Co3MnS4 (P-43m) by r2SCAN shifted to the HSE06 gap -> α at 589 nm (direct transitions only) 0.00 per μm, photovoltaic efficiency limit of a 0.5 μm film from direct optical transitions 10.4 %
Na3AlO3 (P21/c) by HSE06 -> theoretical min. direct gap 4.52 eV, theoretical SOC-corrected band gap 4.47 eV
Ti10C9 (C2/c) by r2SCAN (remark: metallic, and in good metals electrons carry most of the heat) -> Pugh's ductility index (B/G) 1.28, longitudinal sound velocity 9.99 km/s, transverse sound velocity 6.18 km/s, average sound speed v_avg 6.81 km/s, Debye temperature TD 920 K, κ_min 2.6 W/(m·K)
NaHgIF2 (P2_1/m) by r2SCAN+rVV10 -> m*_DOS (electrons) 0.44 m_e, electron effective density of states (Nc) at 300 K 7.3e+18 cm^-3, spacing of the two lowest CBs 1.16 eV, hole effective mass mh* 1.7 m_e, DOS effective mass m*_DOS (holes) 3.8 m_e, Nv at 300 K 1.9e+20 cm^-3
Sr5Sn4 (C2/m) by r2SCAN -> CIELAB lightness L* 74, CIE a* 0.00, b* coordinate in CIELAB colour space -1, chroma C* 1
Mn5AuS8 (F-43m) by r2SCAN -> d ln M/d ln V 0.62, bulk modulus 77.0 GPa
LaIn(AsO4)2 (I-4) by r2SCAN -> theoretical min. direct gap 2.66 eV
La2Ni4PdGa3 (P-4m2) by r2SCAN -> ρλ product along the least favorable axis 21.6 ×10⁻¹⁶ Ω m², spin polarization of the current 23 %
C14H20N2NiO8S2 (P-1) by r2SCAN+rVV10 -> CBM effective mass 3.90 m_e
La3Sc2 (R-3m) by r2SCAN (remark: metallic, and in good metals electrons carry most of the heat) -> Pugh's ductility index (B/G) 1.52, longitudinal sound velocity 3.30 km/s, transverse sound velocity 1.95 km/s, average sound speed v_avg 2.16 km/s, Debye temperature TD 203 K, κ_min 0.40 W/(m·K)
In (I4_1/acd) by r2SCAN -> interband contribution to ε2 at 0.5 eV 197, interband contribution to ε2 at 0.75 eV 104, interband contribution to ε2 at 1 eV 67, interband contribution to ε2 at 1.25 eV 43, interband contribution to ε2 at 1.5 eV 29, interband contribution to ε2 at 2 eV 14
Ba3Bi2PaO9 (P-3m1) by r2SCAN -> DOS at EF with SOC 0.15 per eV per atom
AgSbSiO5 (Pnna) by r2SCAN -> bulk modulus B 98 GPa
NaTl2UCl6 (C2/m) by r2SCAN+U -> magnetic moment per atom 0.30 μ_B/atom
Zr4Ni2N (Fd-3m) by r2SCAN -> interband contribution to ε2 at 0.5 eV 62, interband contribution to ε2 at 0.75 eV 47, interband contribution to ε2 at 1 eV 34, interband contribution to ε2 at 1.25 eV 27, interband contribution to ε2 at 1.5 eV 22, interband contribution to ε2 at 2 eV 17
Ti5Mn4Ga (P4/mmm) by r2SCAN -> reflectance trough wavelength 460 nm, reflectance at the dip minimum 52 %
Ag2Au (I4/mmm) by r2SCAN -> average Ag Bader charge 0.11 e, average Au Bader charge -0.23 e
Ag4Cl6F (C2) by r2SCAN+rVV10 -> Fermi-level density of states 0.52 per eV per atom
LaMn2GeN (Cmcm) by r2SCAN -> elastic stiffness constant C11 179 GPa, elastic stiffness constant C12 47.5 GPa, elastic stiffness constant C13 73.3 GPa, elastic stiffness constant C22 182 GPa, elastic stiffness constant C23 43.2 GPa, elastic stiffness constant C33 177 GPa
Mg3NiPd2 (P4/mmm) by r2SCAN -> Ni 3d orbital occupancy per atom 9.1, DOS-weighted average of E − EF over occupied Ni 3d states -1.68 eV, Pd 4d orbital occupancy per atom 9.6, DOS-weighted average of E − EF over occupied Pd 4d states -3.33 eV
LaRh3Pt2 (P6/mmm) by r2SCAN -> average volume per atom 17.9 A^3/atom
Tl2Mg(SO4)2·6H2O (P2_1/c) by r2SCAN -> Pugh's ductility index (B/G) 2.98, longitudinal sound velocity 3.31 km/s, transverse sound velocity 1.59 km/s, average sound speed v_avg 1.79 km/s, Debye temperature TD 240 K, κ_min 0.73 W/(m·K)
UNpFeIr (F-43m) by r2SCAN -> magnetic moment per atom 0.51 μ_B/atom
LiBa4Pa3S12 (Im-3m) by HSE06 -> theoretical bandgap 2.67 eV
AgGa3Al2 (C2/m) by r2SCAN -> width of the energy range where the principal components of Re ε differ in sign 0.00 eV, average interband contribution to Im(ε) in the 800–2500 nm range 115
bertrandite Be4Si2O7(OH)2 by r2SCAN shifted to the HSE06 gap -> real part of the refractive index for E ∥ a at 589 nm 1.57, refractive index n along [010] at λ = 589 nm 1.59, refractive index along the c axis at 589 nm 1.59; vs measured: refractive index = 1.6 (bertrandite, at 589 nm)
FeNi6Pd (P4/mmm) by r2SCAN -> reflectivity for light of wavelength 450 nm 67 %, reflectivity for light of wavelength 550 nm 70 %, reflectivity for light of wavelength 633 nm 69 %, reflectivity for light of wavelength 650 nm 68 %
Na3ScF6 (P2_1/c) by r2SCAN -> Pugh's ductility index (B/G) 1.92, longitudinal sound velocity 5.33 km/s, transverse sound velocity 2.96 km/s, average sound speed v_avg 3.29 km/s, Debye temperature TD 418 K, κ_min 1.1 W/(m·K)
LaWC2 (Pnma) by r2SCAN -> interband contribution to ε2 at 3 eV 12, interband contribution to ε2 at 5 eV 9.3
SrHfVO5 (C2/c) by r2SCAN+U -> b-axis hole mass mh,b 2.8 m_e, m*h (17° off [101]) 3.1 m_e, m*h (12° off [10−1]) 9.2 m_e
KHgIBr2 (P21/m) by r2SCAN+rVV10 -> average volume per atom 35.6 A^3/atom
Cu6InAl6 (Immm) by r2SCAN -> reflectivity for light of wavelength 450 nm 74 %, reflectivity for light of wavelength 550 nm 73 %, reflectivity for light of wavelength 633 nm 71 %, reflectivity for light of wavelength 650 nm 71 %